LaRhSb2 (C2/m), Pd_Rh center, 1 in 8 by SCAN+rVV10 (remark: doubtful: it includes the strain energy of another functional's geometry) → ΔE_sub -0.17 eV
NbS (P3m1), Ni substituting for Nb, 1 in 18 by r2SCAN+rVV10 → ΔE_sub 0.88 eV
NaLi2CrO4 (I-42m), Sr_Na center, 1 in 4 by AM05 (remark: doubtful: it includes the strain energy of another functional's geometry) → ΔE_sub -2.08 eV
Ba2GaNbO6 (P4/mmm), F_O center (next to 1 Ga and 1 Nb), 1 in 24 by GGA-PBEsol → ΔE_sub -0.81 eV
yttrium disilicide (YSi2) (P6/mmm), Sb_Y center, 1 in 8 by LDA (remark: doubtful: it includes the strain energy of another functional's geometry) → ΔE_sub 4.18 eV
ZrIrAs (P31m), Si substituting for As (next to 3 Ir and 6 Zr), 1 in 9 by r²SCAN → ΔE_sub -0.77 eV
Sr2MgGa3Sn4 (C222), Zn_Sn center (site 1 of 3), 1 in 12 by GGA-PBEsol → ΔE_sub -0.11 eV
Ag2HgSnSe4 (Pmn21), Bi substituting for Ag, 1 in 8 by optB86b-vdW (remark: doubtful: it includes the strain energy of another functional's geometry) → ΔE_sub 0.45 eV
YSc6N7 (Immm), O_N center (site 4 of 4), 1 in 14 by r²SCAN → ΔE_sub -3.09 eV
rhombohedral arsenic tritelluride, bromine replacing arsenic, 1/14 substitution by mBEEF (remark: doubtful: it includes the strain energy of another functional's geometry) → ΔE_sub 1.04 eV
rocksalt stannous telluride, Ta_Sn center, 1 in 16 by mBEEF (remark: doubtful: it includes the strain energy of another functional's geometry) → ΔE_sub 2.31 eV
Pt3In7 (Im-3m), Bi_In center (4-fold site), 1 in 28 by r2SCAN+SOC (remark: doubtful: it includes the strain energy of another functional's geometry) → ΔE_sub 1.15 eV
germanium(II) fluoride (GeF2) (P2_12_12_1), Bi_Ge center, 1 in 8 by BEEF-vdW (remark: doubtful: it includes the strain energy of another functional's geometry) → ΔE_sub 1.14 eV
Sr3Ga3Ge2TaO14 (P321), In_Ge center, 1 in 4 by GGA-PBEsol → ΔE_sub 4.21 eV
tetragonal copper cadmium germanium selenide, Na_Ge center, 1 in 4 by optB88-vdW (remark: doubtful: it includes the strain energy of another functional's geometry) → ΔE_sub 0.24 eV
AgNCO (P2_1/m), Ru_Ag center, 1 in 8 by rVV10 → ΔE_sub 2.66 eV